compound; symmetry; system; theory; result; measured
CuRhTiO4; P4122; -; r2SCAN+U; density ρ 6.08 g/cm3; -
cubic VRu4Si3; Im-3m, no. 229; -; r2SCAN; "density ρ 8.93 g/cm3; energy relative to the most stable decomposition products 9 meV per atom; cohesive energy (E_coh) 6.13 eV per atom; density of states at the Fermi energy 0.36 per eV per atom"; -
Cu2Se; C2/m; -; r2SCAN+rVV10; "density ρ 6.94 g/cm3; energy relative to the most stable decomposition products 59 meV per atom; cohesive energy (E_coh) 3.75 eV per atom"; "Cu2Se (berzelianite, Fm-3m): density 6.835 g/cm³ (X-ray); Cu2Se (phase not stated): cohesive energy 3.34 eV per atom (heats of formation)"
orthorhombic TiO(CO3); P212121, no. 19; -; r2SCAN+rVV10; "density ρ 3.20 g/cm3; energy relative to the most stable decomposition products 36 meV per atom; cohesive energy (E_coh) 6.35 eV per atom"; -
rhombohedral ordered Hf0.5Ti0.5N; R-3m, no. 166; -; r2SCAN; "density ρ 9.95 g/cm3; energy relative to the most stable decomposition products 41 meV per atom; cohesive energy (E_coh) 7.05 eV per atom; density of states at the Fermi energy 0.39 per eV per atom"; -
Pa2InSb; I4/mmm; -; r2SCAN; "density ρ 11.11 g/cm3; energy relative to the most stable decomposition products 146 meV per atom; cohesive energy (E_coh) 4.71 eV per atom; density of states at the Fermi energy 0.80 per eV per atom"; -
hexagonal Co3Ni; P63/mmc, no. 194; -; PBEsol; "density ρ 9.43 g/cm3; energy relative to the most stable decomposition products -11 meV per atom; density of states at the Fermi energy 0.62 per eV per atom"; -
tetragonal CsZr2F9; I4/mcm, no. 140; -; r2SCAN+rVV10; "density ρ 3.82 g/cm3; cohesive energy (E_coh) 5.64 eV per atom"; -
hexagonal Cm6NiSb2; P-62m, no. 189; -; r2SCAN; "density ρ 11.70 g/cm3; energy relative to the most stable decomposition products -8 meV per atom; cohesive energy (E_coh) 4.26 eV per atom; density of states at the Fermi energy 0.62 per eV per atom"; -
rhombohedral TiTa2N2; R-3m, no. 166; -; r2SCAN; "density ρ 12.32 g/cm3; cohesive energy (E_coh) 7.38 eV per atom; density of states at the Fermi energy 0.415 per eV per atom"; -
CsMoO3F; I-42m; -; r2SCAN+rVV10; "density ρ 4.95 g/cm3; energy relative to the most stable decomposition products 9 meV per atom; cohesive energy (E_coh) 5.16 eV per atom"; -
Ba3CS; C2; -; r2SCAN; "density ρ 3.75 g/cm3; energy relative to the most stable decomposition products 12 meV per atom; cohesive energy (E_coh) 4.34 eV per atom; density of states at the Fermi energy 0.29 per eV per atom"; -
triclinic Cu3Si2Bi3; P1, no. 1; -; r2SCAN+rVV10; "density ρ 8.31 g/cm3; energy relative to the most stable decomposition products 70 meV per atom; density of states at the Fermi energy 0.21 per eV per atom"; -
tetragonal ordered PdSe0.5S0.5; P42/mcm, no. 132; non-spin-polarized; r2SCAN+rVV10; "density ρ 6.71 g/cm3; cohesive energy (E_coh) 4.05 eV per atom; density of states at the Fermi energy 0.146 per eV per atom"; -
ilmenite silver metaantimonate; -; -; r2SCAN; "density ρ 6.66 g/cm3; energy relative to the most stable decomposition products 16 meV per atom; cohesive energy (E_coh) 3.89 eV per atom"; -
CaSn2P2; P-3m1; -; r2SCAN; "density ρ 4.28 g/cm3; cohesive energy (E_coh) 3.65 eV per atom; density of states at the Fermi energy 0.028 per eV per atom"; -
orthorhombic Ru3O4; C2221, no. 20; -; r2SCAN; "density ρ 7.98 g/cm3; energy relative to the most stable decomposition products 88 meV per atom; cohesive energy (E_coh) 5.26 eV per atom; density of states at the Fermi energy 0.48 per eV per atom"; -
tetragonal SrMnGe; P4/mmm, no. 123; -; r2SCAN; "density ρ 4.77 g/cm3; cohesive energy (E_coh) 3.45 eV per atom; density of states at the Fermi energy 0.184 per eV per atom"; -
cubic NiZnP; F-43m, no. 216; -; r2SCAN+rVV10; "density ρ 6.38 g/cm3; cohesive energy (E_coh) 3.58 eV per atom; density of states at the Fermi energy 0.502 per eV per atom"; -
Ni3GaP3; Amm2; -; r2SCAN+rVV10; "density ρ 5.55 g/cm3; energy relative to the most stable decomposition products 136 meV per atom; cohesive energy (E_coh) 4.44 eV per atom; density of states at the Fermi energy 0.56 per eV per atom"; -
CrMn3Al2B4; Pmm2; -; PBEsol; "density ρ 5.84 g/cm3; energy relative to the most stable decomposition products 6 meV per atom; density of states at the Fermi energy 0.48 per eV per atom"; -
Bi4Se5; C2/m; -; r2SCAN+rVV10; "density ρ 7.65 g/cm3; energy relative to the most stable decomposition products 7 meV per atom; cohesive energy (E_coh) 3.03 eV per atom; density of states at the Fermi energy 0.02 per eV per atom"; -
Ca2PdSi; Pmc21; no spin; r2SCAN; "density ρ 3.61 g/cm3; cohesive energy (E_coh) 3.90 eV per atom; density of states at the Fermi energy 0.509 per eV per atom"; -
Fe3Ni3Sb4; C2/m; -; r2SCAN+rVV10; "density ρ 8.36 g/cm3; energy relative to the most stable decomposition products 16 meV per atom; density of states at the Fermi energy 0.51 per eV per atom"; -